formula  case  method  remark  result
GaN (gallium nitride)  In–Mn defect pair (In_Ga–Mn_Ga), charge +2, spin 1, about C1 symmetry, nucleus: In with 4 N at 2.08 to 2.18 Å, part of the defect, 3.25 Å from the atom with the most spin  HSE  the isotropic part lacks core polarization  Fermi contact hyperfine parameter a of ¹¹⁵In 45.7 MHz; ¹¹⁵In dipolar hyperfine coupling T (A∥ = A_iso + 2T) 3.10 MHz
hydroxylated rutile SnO2(110) with surface densities of 4.7 terminal and 4.7 bridging OH per nm²  Ga atom (in C2H6Ga; bonded to 2 C, and to 2 O of the surface) of the adsorbed product of the step O-H* + GaMe3 → O-GaMe2* + CH4, surface concentration Γ = 0.78 nm⁻²  r2SCAN+rVV10  the product may have lower forms  r(Ga-C) 1.96 Å; min. Ga-O bond length (to surface) 1.95 Å; distance from Ga to the farthest surface O atom bonded to it 2.03 Å; perpendicular height above the outermost heavy atom of the adsorbate-free substrate 1.0 Å
bare monoclinic HfO2(001)  surface Hf atom (bonded to 5 O, and to 2 Cl of the adsorbate; 0.8 Å below the adsorbate-free surface's top heavy atom) beside intact adsorbed TaCl5, coverage 0.95 per nm²  HSE06 ΔSCF on r2SCAN+rVV10 geometries  its lab check passed, but had no case like this; the surface is metastable, as it has a lower form; its calibration, in a metal, may not carry over; at best metastable, as a reacted form is lower; less sure for a transition metal in a compound  Hf 4f7/2 core ionization energy (relative to the vacuum level of the surface with no adsorbate, calibrated using one experimental peak) 22.32 eV
wurtzite beryllium oxide  Cu interstitial migration, path: the lowest for long-range travel within one plane, charge 0  HSE  a rival form or path lies close; the supercell may bias an open shell's anisotropy; not checked against measurements  dE_m/dε for in-plane biaxial strain, (001) plane (ε > 0 in tension) 45 meV/%; smallest signed change in migration barrier per unit tensile strain over all orientations, uniaxial stress along [100] 15 meV/%; maximum strain derivative of the migration barrier over orientations, uniaxial stress along [100] (tensile strain positive) 18 meV/%
(101) surface of α-cristobalite SiO2 with 4.9 Q³ silanols per nm²  reaction Ta-O-H* + LaCp3 → Ta-O-La(C5H5)2* + CpH (next cycle's ligand exchange; following O-H* + TaCl5 → O-TaCl4* + HCl and then O-TaCl4* + H2O → O-TaCl3(OH)* + HCl and then O-TaCl3(OH)* + H2O → O-TaCl2(OH)2* + HCl and then O-TaCl2(OH)2* + H2O → O-TaCl(OH)3* + HCl and then O-TaCl(OH)3* + H2O → O-Ta(OH)4* + HCl; the grafted Ta is bonded to one O and one OH of the surface), 1.63 nm² supercell  transition-state theory on r2SCAN+rVV10  this method missed its lab check on barriers; the products lie above the transition state  common logarithm of the rate coefficient in s⁻¹ for reaction from the adsorbed state at T = 100 °C 9.4; common logarithm of the rate coefficient in s⁻¹ for reaction from the adsorbed state at T = 200 °C 10.0; common logarithm of the rate coefficient in s⁻¹ for reaction from the adsorbed state at T = 300 °C 10.3; common logarithm of the rate coefficient in s⁻¹ for reaction from the adsorbed state at T = 400 °C 10.6
amorphous In-Zn oxide (In:Zn = 1:3)  In atom (with a share of the trapped electrons; neighbours O at 2.19, 2.23, 2.28, 2.35 and 2.39 Å; nearest metal Zn at 2.67 Å; 1.93 Å from the defect) at an O vacancy holding one H (charge -1; as H on metal; the missing O was bonded to 2 In and 2 Zn; nearest metals Zn at 1.9 Å, In at 1.9 Å, Zn at 2.1 Å, In at 2.4 Å and Zn at 2.7 Å)  LAK on r2SCAN geometries  such values missed their lab check, which had only other elements; a learned potential made the glass; it may ionize in a larger cell; metals trap two of the electrons, and in HSE06 such forms are almost never as stable as charge +1  ¹¹⁵In nuclear quadrupole coupling constant (C_Q) -285 MHz; EFG asymmetry parameter η 0.56
hexagonal SiC (4H, P6₃mc) containing 7.6×10²⁰ Zn atoms/cm³ in place of 1.56% of the Si atoms  neutral dopants periodically arranged on hexagonal sites (4 C neighbors, symmetry 3m), undoped lattice constants from r2SCAN, SOC omitted  HSE06 on r2SCAN geometries  not checked against measurements; another form is close in energy, and other methods may prefer it  doping-induced energy shift of the lowest sublevel of the split minority-spin conduction band minimum 0.052 eV; minority-spin CB edge spectral weight in the lowest split component 85 %; dopant-induced shift ΔE of the second-lowest sublevel of the minority-spin conduction-band edge 0.222 eV; minority-spin spectral weight carried by the second-lowest level arising from the splitting of the conduction band minimum (CBM) 8 %
reaction AlCpI2* → AlCpI* + I* on Al/Cu-terminated θ-CuAl2(101)  -  harmonic transition-state theory on optB88-vdW//rev-vdW-DF2  the same calculation in rev-vdW-DF2 missed its lab check on barriers  log10 kf(200 °C) in s⁻¹ 12.5; log10 kf(300 °C) in s⁻¹ 12.5; log10 kf(400 °C) in s⁻¹ 12.5; log10 of the reaction probability per gas-surface collision at 300 °C 0.0
Cu(111) (clean surface)  C atom (in C8H13Pt; bonded to 3 H and C) of the adsorbed product of the step Pt(MeCp)Me3 → Pt(MeCp)Me2* + Me*, surface concentration Γ = 1.14 nm⁻²  RPBE ΔSCF on r2SCAN+rVV10 geometries  its lab check passed, but had no case like this; the product may have lower forms; the hole is probably overscreened in this small cell; a charge-transfer final state, so the main line may lie higher  C 1s binding energy (referenced to the Fermi level, calibrated to one measured line) 285.61 eV
OOH on O-precovered Rh(111) (11.9 O/nm²)  surface cell area 1.01 nm²  r2SCAN+rVV10//rev-vdW-DF2  the same calculation in rev-vdW-DF2 missed its lab check on clean surfaces; the layer rearranges into a higher form than its reference, and a lower one may exist; an adsorbed state may be short-lived; the slab's lower magnetic state isn't used  formation energy referenced to gas-phase H2O and H2 3.92 eV
amorphous 2:3:1 indium-gallium-zinc oxide  O atom (neighbours Ga at 1.86 Å (which has 3 O), Ga at 1.87 Å (4 O), In at 2.18 Å (5 O); 2.92 Å from the defect) at an O vacancy with one H 2.3 Å away (charge 0; as H on metal; the missing O was bonded to 2 Ga and 1 Zn; the metals nearest to the vacant site are Ga at 1.6 Å, Zn at 2.6 Å, Ga at 2.9 Å, Zn at 3.4 Å and Ga at 3.4 Å)  HSE06 on r2SCAN geometries  not checked against measurements; a learned potential made the glass; this form is never the stable one in HSE06  isotropic hyperfine interaction constant of the ¹⁷O nucleus -85.0 MHz; ¹⁷O hyperfine tensor eigenvalue closest to zero -74.0 MHz; ¹⁷O hyperfine principal value (intermediate in magnitude) -75.0 MHz; largest-magnitude principal component of the oxygen-17 hyperfine interaction -107 MHz
Re diffusion along the Σ11 (113)[1-10] symmetric tilt grain boundary in fcc Ir  -  RPBE  the same calculation in r2SCAN missed its lab check  excess energy of Re on a substitutional site over the most favorable Re configuration there 0.00 eV; excess energy of the Re_Ir–V_Ir defect complex over the most favorable Re state there 1.37 eV
Nb segregant at the Ta-terminated Cu(111)/WC-type TaN(0001) coincidence interface  solute on the most compressed Cu site, one per 0.66 nm², 4:3 cell match, 30° rotation, TaN strain -0.6% and -0.6%  r²SCAN  not checked against measurements; an idealized interface, with no sites tried inside the TaN  energy change on moving the solute from a substitutional site in bulk Cu to the segregation site -0.24 eV
a bilayer of GaSe-type Ga2SSe (S-Ga-Ga-Se from the bottom) on HfS2 in AbC AbbA stacking  sites lettered from the bottom, anions in capitals, strained to a common lattice  HSE06 on r2SCAN+rVV10 geometries  not checked against measurements  energy of the top of the valence band measured from the vacuum level on the upper side, at 0.17 of the distance from Γ to K -6.368 eV; VBM weight on layer 1 from the bottom 12 %; VBM weight on layer 2 from the bottom 88 %; conduction band minimum at M relative to the top vacuum level -4.719 eV; contribution of layer 1 from the bottom to the conduction band minimum 99 %; contribution of layer 2 from the bottom to the conduction band minimum 1 %
β-PbF2(111)  reaction Pb* + 2 F* + 2 Si(CH3)3(OCH3)(g) → Pb vacancy + Pb(OCH3)2(g) + 2 SiF(CH3)3(g) at a top Pb atom (originally bonded to 7 F), 1.35 nm² cell  RPBE//r2SCAN+rVV10  r2SCAN+rVV10 missed its lab check on which materials etch; may include a rearrangement of the surface; the vacancy's form may be peculiar to r2SCAN+rVV10  overall reaction energy, normalised to the number of atoms removed 2.81 eV
Si2N2O glass  reaction Si-N + HCl → Si-Cl + H-N of one molecule with one Si-N bond, one reaction site chosen for its low-lying saddle point, scissile bond 1.72 Å, target Si with a first shell of 1 O and 3 N, leaving N shared by 3 Si at 87° and 122° to the scissile bond  r2SCAN+rVV10  a learned potential made the glass; the highest of 2 saddles; the attacked bond doesn't fully break  calculated Eg(Γ) at the transition state 3.23 eV